Simulation summary

Task: estimate the r2SCAN ΔSCF on r2SCAN+rVV10 geometries result for a surface Cu atom (bonded to 9 Cu, and to C of the adsorbate; 0.2 Å above the adsorbate-free surface's top heavy atom; one of 2 alike) beside the adsorbed product of the step W(CO)6 → W(CO)5* + CO* on bare Cu(111) (coverage 1.14 per nm²) (remark: its lab check passed, but had no case like this; the product may have lower forms).
Answer: Cu 2p3/2 core-level binding energy (CLBE, Fermi-level reference, aligned to one measured peak) 932.66 eV, Cu 2p3/2 binding energy shift relative to the substrate peak -0.15 eV, initial-state term of ΔEB(Cu 2p3/2) relative to the substrate line -0.20 eV and Cu 2p3/2 XPS shift due to final-state effects, measured from the substrate's own peak 0.05 eV